compound; symmetry; case; method; remark; substitution energy E_sub [eV]
MgZnSn; Cmc2_1; substitutional Cd impurity at the Zn site, 1 of 8 replaced; PET-MAD-S 1.6 (machine-learned potential); -; 0.3
ScRu4Sn3; I4/mmm; substitutional Al impurity at the Sn site (site 2 of 2), 1 of 12 replaced; DFT-LDA; doubtful: it includes the strain energy of another functional's geometry; -0.8
Rb2NiF5; P4/mmm; Cs substituting for Rb, 1 in 8; HSE; doubtful: it includes the strain energy of another functional's geometry; 0.1
YSc3In3N7; Cm; substitutional Hg impurity at the In site (site 2 of 3), 1 of 9 replaced; GGA-PBEsol; -; 2.9